compound, space group, system, functional, remark, result
monocation [Ga(H2P2O7)(H2O)4]⁺ in water solution, -, "octahedral, singlet, ligand bound by 2 phosphoryl O, protonated at phosphoryl O ×2; ligand, in any protonation state: pyrophosphate", ωB97M-V/SMD//B3LYP-D4 with 12 explicit outer waters, -, combined IAO charge of all outer-sphere H2O molecules 0.62 e
HfZrO4 (hafnium zirconate), No. 7, "V_O–V_O complex, polar orthorhombic phase, Hf and Zr in alternate (001) planes, charge -1, spin 1/2, on the O site with 2 Hf and 2 Zr at a mean 2.19 Å and the O site with 2 Hf and 2 Zr at a mean 2.19 Å, about C1 symmetry, nucleus: O with 2 Hf at 2.04 to 2.13 Å and 1 Zr at 2.16 Å, 3.22 Å from the atom with the most spin", hybrid DFT (HSE06), this charge is never the stable one, ¹⁷O isotropic hyperfine coupling constant -8.02 MHz; ¹⁷O anisotropic hfi parameter (A∥ − a)/2 -1.85 MHz; eQV_zz/h at the ¹⁷O nucleus 1.36 MHz; nuclear quadrupole coupling asymmetry η 0.69; spin density integrated over the atom's Voronoi cell 0.027 electrons; N_s↑ − N_s↓ in the atom's PAW sphere 0.001 electrons
gaseous pentakis(dimethylamido)tantalum (Ta(NMe2)5), -, "Ta atom (bonded to 5 N), isolated molecule", RPBE ΔSCF on r2SCAN+rVV10 geometries, "its lab check passed, but lacked some of these elements; its calibration, in a metal, may not carry over; less sure for a transition metal in a compound", "Ta 4f7/2 ionization potential (IP, relative to vacuum, aligned to one experimental line) 29.01 eV"
α-AlF3(01-12) + 1 AlF3, -, "reaction Al* + 3 F* + 3 HCOOH(g) → Al(HCOO)3(g) + 3 HF(g) at the added Al atom (originally bonded to 5 F), cell area 1.92 nm²", ωB97M-V//r2SCAN+rVV10, r2SCAN+rVV10 missed its lab check on which materials etch, overall reaction energy per removed atom 3.13 eV
WSe2 monolayer covered by a parallel-oriented MoSe2 monolayer in AbA BcB registry, -, "registry given from bottom to top, anions as capital letters, strained to the same lattice parameter, out-of-plane external E-field D/ε0, upward taken as positive, nuclei clamped", r2SCAN+rVV10, not checked against measurements, calculated energy gap in an applied field of 2 V/nm 1.435 eV
pristine W(110), -, "surface W atom (bonded to 10 W, and to F of the adsorbate; 0.2 Å above the adsorbate-free surface's top heavy atom; one of 2 alike) beside reacted SF6 (split into FS (on W) and 5 × F (on W)), surface coverage 0.88 nm⁻²", r2SCAN ΔSCF on r2SCAN+rVV10 geometries, "its lab check passed, but had no case like this; other products may be lower", "E_B(W 4f7/2) (E_F = 0, calibrated to one experimental line) 31.79 eV; ΔE_B(W 4f7/2) relative to the substrate line 0.40 eV; W 4f7/2 CLS in the initial-state approximation, relative to the substrate peak 0.51 eV; final-state (screening) contribution to the W 4f7/2 binding energy shift from the substrate line -0.11 eV"
formation of [Ru(CH3O3S)(H2O)5]²⁺ from [Ru(H2O)6]³⁺ and CH3O3S⁻ in aqueous solution with release of H2O, -, "ligand, in any protonation state: methanesulfonate", r2SCAN-D4/SMD//B3LYP-D4 with no outer waters, the same calculation in ωB97M-V/SMD missed its lab check; the method's mean absolute error on like measurements is 8.8 log units, common logarithm of the equilibrium binding constant at 25 °C 7.6
gaseous IrF, -, name: iridium monofluoride, ωB97X-D3(BJ), -, zero-point energy 0.038 eV; harmonic vibrational wavenumber 609 1/cm
amorphous indium gallium zinc oxide with an atomic ratio of In:Ga:Zn = 3:1:2, -, "O atom (neighbours In at 2.05 Å (which has 5 O), In at 2.08 Å (5 O), In at 2.20 Å (6 O); 2.98 Å from the defect) at an O vacancy (charge +2; the missing O was bonded to 1 In, 1 Ga and 2 Zn; nearest metals Zn at 2.0 Å, Zn at 2.3 Å, In at 2.6 Å, Ga at 2.6 Å and In at 3.3 Å), broadened by 1 eV, energy scale aligned to the experimental peak of ZnO", LAK with a full core hole on r2SCAN geometries, such values missed their lab check; a learned potential made the glass, O K-edge onset energy (σ = 0.25 Mb) 530.51 eV; O K-edge XAS centroid (528–548 eV) 538.30 eV; position of the 1st of 5 absorption peaks at the O K edge 532.8 eV; energy of the 2nd of 5 peaks in the O K-edge XANES 535.6 eV; O K-edge absorption peak energy (3rd of 5 peaks) 538.5 eV; O K-edge XAS peak position (4th of 5 peaks) 540.6 eV
AlN (aluminium nitride), -, "C_i defect, N↑ − N↓ equivalent to 0 μB at q = +2 and 1 μB at q = +1, higher-lying local minimum at q = +2", hybrid DFT (HSE06), one vibration describes it poorly; such values missed their lab check, "mean number of phonons emitted (Huang–Rhys factor) on relaxing in charge state +2 from the charge +1 geometry 15; energy of the effective phonon mode at charge +2, 1D configuration coordinate for the +2/+1 transition 88 meV; mean number of phonons emitted (Huang–Rhys factor) on relaxing in charge state +1 from the charge +2 geometry 16; energy of the effective phonon mode at charge +1, 1D configuration coordinate for the +2/+1 transition 94 meV"
"NH2/NH-terminated amorphous Si3N4 (4.3 NH2/nm², 4.3 NH/nm²)", -, "HfCl4 adsorbed on a full inhibitor layer of benzoic acid (bound by PhCOOH + NH2* → C7H5O2* + NH3; 4.3 per nm²), surface cell area 1.16 nm², p = 10 Pa", transition-state theory on r2SCAN+rVV10, not checked against measurements; one patch of a glass that a learned potential made; the slab has a lower form; with estimated vibrations, "log10(θ) at adsorption-desorption equilibrium for the intact molecule, 250 °C, reactions ignored -9.5"
electron-attachment-induced cleavage of vapor-phase SiHClBr into neutral SiHCl and the atomic bromine anion, -, -, CCSD(T)//ωB97X-D3(BJ), not checked against measurements, reaction threshold energy from thermochemistry at 0 K -0.68 eV